At the r2SCAN meta-GGA level, a nanosheet of ordered PtSe1.4Te0.6 (#8) (1L) (remark: doubtful) shows an ionisation energy of 5.69 eV.
At the DFT (PBEsol) level, Pt on the Ni site (Pt_Ni) (site 2 of 4) in Ni7P4Sc3 (#12) (sublattice concentration 1/14) shows a substitutional energy of 0.20 eV.
At the HSE06 hybrid DFT level, a (010) film of Co5NiGa6 (about 12 Å thick ({110} on the underlying cubic axes)) shows a DOS within ~0.2 eV of EF of 0.166 states/eV per atom, a spin polarisation of the electronic states near the Fermi level of 47.71 % and a largest single-site spin moment (m_max) of 1.762 Bohr magnetons.
At the r2SCAN+D3(BJ) level, Ga on the In site (Ga_In) (6-fold site) in In4LaPd (#11) (sublattice concentration 1/16) shows a DOS within ~0.4 eV of EF of 0.343 states/eV per atom.
When GaAs0.75Sb0.25 (alloy, F-43m) is measured, the band gap is 1.08 eV (film, 300 K, photoemission). According to r2SCANh+SOC, ordered GaAs0.75Sb0.25 (#8) has a computed maximum gap around the Fermi energy of 0.200 eV and a computed ε(lowest unoccupied) − ε(highest occupied) of 0.200 eV.
According to DFT (PBEsol), C4Hf2TiW (#160) has a bulk modulus B0 of 285 GPa.
At the r2SCAN meta-GGA level, a neutral vacant O site (Va_O) (site 2 of 4) in CO4Si (#4) (24-atom simulation cell) shows an average outward relaxation of the first-neighbor shell around the defect of -0.301 Å and a maximum displacement of a host atom from its unrelaxed position of 0.514 Å.
According to MACE-MPA-0 (machine-learned potential), the Ni2Rh7 (0001) surface (#162) (12.8 Å thick film) has a surface energy of 1.86 J/m².
At the EAM (force field) level, AgCo2Cu6Ni6 (#42) shows a transverse acoustic velocity vT in polycrystalline form of 2.447 km s⁻¹ and a ΘD (elastic) of 358.5 K.
At the r2SCAN meta-GGA level, Cu substituting for Zn in Ag4Zn (C2/m) (1 in 7) shows a DOS within ~0.4 eV of EF of 0.255 states/eV per atom.
At the DFT (PBEsol) level, the Fe5Ga (010) surface (#12) (8.0 Å thick film) shows a surface energy of 2.53 J/m².
According to r2SCAN+rVV10, the (001) surface of PtNi2B (Cmcm) (10.5 Å film) has a work function φ of 4.37 eV.
According to rev-vdW-DF2, a nanosheet of Ge2P2Sr (#166) (2 layers thick) has an ionisation energy of 4.04 eV.
According to N12-SX, cubic Al3Ti has a DOS within ~0.4 eV of EF of 0.442 states/eV per atom.
At the HSE06 hybrid DFT level, a neutral vacant In site (Va_In) in AuInLaSr (#216) (32-atom supercell, referenced to the pure elements) (remark: doubtful: it includes the strain energy of another functional's geometry) shows an E_f of 0.73 eV.
Measurements on bulk Ag (Fm-3m) find a band gap of 0 eV (a metal, no gap). At the PBEsol+D3(BJ) level, the (311) surface of Ag (Fm-3m) (7.3 Å film) shows a computed Eg of 0.00 eV.